DFT results

bare monoclinic HfO2(-111), reaction TiCl4 → TiCl3* + Cl* (dissociative adsorption), in-plane supercell area of 1.31 nm² / transition-state theory on r2SCAN+rVV10 (remark: this method missed its lab check on barriers) / log10 of the rate constant of crossing the barrier in s⁻¹ (from the adsorbed state, 100 °C) 7.3 / log10 of the rate constant of crossing the barrier in s⁻¹ (from the adsorbed state, 200 °C) 8.3 / log10 of the rate constant of crossing the barrier in s⁻¹ (from the adsorbed state, 300 °C) 9.0 / log10 of the rate constant of crossing the barrier in s⁻¹ (from the adsorbed state, 400 °C) 9.5
In-Ga-Zn oxide (amorphous, 2:1:1 metal atomic ratio), O vacancy (charge 0) / DFT-r2SCAN (remark: not checked against measurements; a learned potential made the glass; with the core hole its sign may differ; some sites may ionize in a larger cell; some sites include a lasting rearrangement of the glass) / initial-state O 1s binding-energy shift (averaged over the O within 4 Å of the defect, relative to the same atoms without it, mean over 33 sites) 0.05 eV / initial-state O 1s binding-energy shift (averaged over the O within 4 Å of the defect, relative to the same atoms without it, lowest of 33 sites) -0.11 eV / initial-state O 1s binding-energy shift (averaged over the O within 4 Å of the defect, relative to the same atoms without it, highest of 33 sites) 0.28 eV / scatter (1σ) of the initial-state O 1s binding-energy shift (among 33 sites, each averaged over the O within 4 Å of the defect, relative to the same atoms without it) 0.08 eV
intermediate 1 in the scission of the Al-As bond of AlAs (cluster model Al(OH)2(H2O)-AsH2) by H3PO4 in an aqueous medium, 3 further explicit waters, etchant at 1 mol/L, a path on which the metal first binds the new group; at this point: with the bond whole and a new group other than water on the metal / B3LYP-D4/C-PCM / Al-As distance (bond to the leaving group) 2.514 Å
borophosphosilicate glass (Si28B6P4O75, B:P:Si = 3:2:14), reaction Si-O + HCl → Si-Cl + H-O of one molecule with one Si-O bond, for one 1.61 Å Si–O bond chosen for its low-energy transition state, attacked Si coordinated by 4 O, leaving O by 2 Si, Si–O–Si angle 140° / r2SCAN on r2SCAN+rVV10 geometries (remark: the same calculation in r2SCAN+rVV10 missed its lab check on reaction energies; the glass is a bond-switching model; the attacked bond doesn't fully break) / reaction energy (from the free gas and the empty glass, negative if favourable) 0.85 eV
IrSi (#62), free-standing (101) slab, 1.66 nm thick,, 24 atomic planes, Ir termination top and bottom, bulk-truncated d12(Ir–Si) = 0.21 Å, 300 K, I ∥ [010] / RPBE on rescaled r2SCAN geometries (remark: not checked against measurements; functionals differ widely on its moments) / ballistic conductance per width (Fermi level shifted by -0.2 eV) 11.4 G₀/nm / ballistic conductance per width (Fermi level shifted by -0.1 eV) 13.9 G₀/nm / ballistic conductance per width (Fermi level shifted by +0.1 eV) 13.0 G₀/nm / ballistic conductance per width (Fermi level shifted by +0.2 eV) 12.8 G₀/nm
corundum (Al2O3), magnesium–vacancy complex (Mg_Al–V_O), spin state with total moment 0 μB for defect charge +1 and 1 μB for defect charge 0 / DFT-HSE06 / transition level above valence band (+1/0) 3.92 eV / transition level below conduction band (+1/0) 4.19 eV
rutile GeO2, rhodium at the germanium position (Rh_Ge), charge 0, spin 1/2, about D2h symmetry, nucleus: Rh with 6 O at 1.93 to 1.95 Å, part of the defect and with the most spin / PBEsol on HSE06 geometries / net spin on the atom (in its Voronoi cell) 0.559 electrons
stibnite Sb2S3 (#62), sodium at the antimony position (Na_Sb), Wyckoff position 4c, coordinated by 6 S at an average distance of 2.84 Å / r2SCAN+rVV10 with HSE06 band edges (remark: a charge may not be stable; a further charge may be stable) / highest stable charge 2 e